DFT results

| formula | space group | system | functional | remark | result |
|---|---|---|---|---|---|
| H$_4$IP | No. 129 | Sn$_{\mathrm{P}}$ center, sublattice concentration 1/8 | r2SCAN+D3(BJ) | - | net spin moment of the cell 1 μB; largest spin moment on one atom 0.081 μB |
| ordered In$_{0.25}$Ga$_{0.25}$Al$_{0.5}$N | No. 38 | V$_{\mathrm{In}}$ (q = 0) center, simulation box of 32 atoms | rSCAN | - | net spin moment of the cell 3 μB; largest spin moment on one atom 0.540 μB |
| orthorhombic zinc germanium dinitride | - | Au$_{\mathrm{Zn}}$ center, sublattice concentration 1/8 | r2SCAN+D3(BJ)-ATM | - | net spin moment of the cell 1 μB; largest spin moment on one atom 0.321 μB |
| HgGa2Se3Te | P1 | Ag substituting for Hg, 1 in 5 | r²SCAN | - | net spin moment of the cell 0.923 μB; largest spin moment on one atom 0.205 μB |
| BiIrO$_8$Sc$_2$ | No. 65 | Ir$_{\mathrm{Sc}}$ (q = 0) center, simulation box of 24 atoms | TM | not the ground state | net spin moment of the cell 1.992 μB; largest spin moment on one atom 0.927 μB |
| delafossite CuO$_2$Sc | No. 166 | Ti$_{\mathrm{Sc}}$ center, sublattice concentration 1/13 | GGA-PBEsol | - | net spin moment of the cell 1 μB; largest spin moment on one atom 0.588 μB |
| silicon(IV) oxide | No. 15 | Nb$_{\mathrm{Si}}$ center (site 1 of 2), sublattice concentration 1/18 | DFT-LDA | - | net spin moment of the cell 1 μB; largest spin moment on one atom 0.657 μB |
| CaTi2O4-type ferrous chromite | - | V$_{\mathrm{Cr}}$ (q = 0) center, simulation box of 42 atoms | r²SCAN | doubtful: the moment doesn't fit the electron count, so bands are partly filled on this k-mesh | net spin moment of the cell 3.248 μB; largest spin moment on one atom 3.769 μB |
| AlIn$_5$P$_6$ | No. 25 | V$_{\mathrm{P}}$ (q = 0) center (site 3 of 4), simulation box of 24 atoms | PBE0 | doubtful | net spin moment of the cell 0.499 μB; largest spin moment on one atom 0.060 μB |
| wolframite-type scandium orthoniobate | - | Gd$_{\mathrm{Sc}}$ center, sublattice concentration 1/4 | MVS | - | net spin moment of the cell 7 μB; largest spin moment on one atom 6.745 μB |
| ordered Sc$_{0.4}$Ga$_{0.2}$Al$_{0.4}$N | No. 160 | Hg$_{\mathrm{Al}}$ center (site 2 of 2), sublattice concentration 1/8 | optB86b-vdW | doubtful | net spin moment of the cell 0.375 μB; largest spin moment on one atom 0.053 μB |
| 2H-stannic sulfide | - | V$_{\mathrm{Sn}}$ (q = 0) center, simulation box of 27 atoms | r2SCAN+D3(BJ) | - | net spin moment of the cell 4.001 μB; largest spin moment on one atom 0.399 μB |
| zircon-type ZrSiO$_4$ | - | Rh$_{\mathrm{Zr}}$ center, sublattice concentration 1/6 | mBEEF | - | net spin moment of the cell 3 μB; largest spin moment on one atom 1.918 μB |
| Cs2SrMgBi2 | P-4m2 | neutral Cs vacancy, 24-atom cell | r²SCAN | - | net spin moment of the cell 1 μB; largest spin moment on one atom 0.161 μB |
| tribarium silicate | No. 140 | Mo$_{\mathrm{Si}}$ center, sublattice concentration 1/4 | r2SCAN+D3(BJ)-ATM | - | net spin moment of the cell 2 μB |
| molybdenum trichloride oxide | No. 14 | V$_{\mathrm{O}}$ (q = 0) center, simulation box of 40 atoms | r2SCAN+rVV10 | - | net spin moment of the cell 10 μB; largest spin moment on one atom 2.068 μB |
| tetradymite-type Sb$_2$SeTe$_2$ | No. 166 | Ti$_{\mathrm{Sb}}$ center, sublattice concentration 1/14 | r2SCAN+D3(BJ) | doubtful: the moment doesn't fit the electron count, so bands are partly filled on this k-mesh | net spin moment of the cell 0.750 μB; largest spin moment on one atom 0.689 μB |
| F$_5$Rb$_4$Tl | No. 79 | V$_{\mathrm{F}}$ (q = 0) center (6-fold site), simulation box of 40 atoms | r2SCAN+rVV10 | - | net spin moment of the cell 1 μB; largest spin moment on one atom 0.085 μB |
| germanium disulphide | No. 122 | Ir$_{\mathrm{Ge}}$ center, dopant: Ir, 10% | GGA-PBEsol | - | net spin moment of the cell 1 μB; largest spin moment on one atom 0.332 μB |
| Ba$_2$HO$_6$Os | No. 8 | K$_{\mathrm{Ba}}$ center, sublattice concentration 1/10 | GGA-PBEsol | not the ground state; doubtful: the moment doesn't fit the electron count, so bands are partly filled on this k-mesh | net spin moment of the cell 3.85 μB; largest spin moment on one atom 0.363 μB |
| HgCN2 | P21/c | Au substituting for Hg, 1 in 8 | r²SCAN | - | net spin moment of the cell 1 μB; largest spin moment on one atom 0.168 μB |
| Cu$_3$Nb$_2$O$_8$ | No. 2 | Cl$_{\mathrm{O}}$ center (site 3 of 4), dopant: Cl, 12.5% | TASK | not the ground state | net spin moment of the cell 2 μB; largest spin moment on one atom 0.572 μB |
| Hf$_2$O$_8$TiV | No. 47 | neutral antisite vanadium on the Hf sublattice (site 2 of 2), simulation box of 36 atoms | AK13 | - | net spin moment of the cell 3.996 μB; largest spin moment on one atom 1.196 μB |
| double perovskite La$_2$LiO$_6$Ru | - | La$_{\mathrm{Ru}}$ (q = 0) center, simulation box of 40 atoms | BLYP | not the ground state | net spin moment of the cell 7 μB; largest spin moment on one atom 1.504 μB |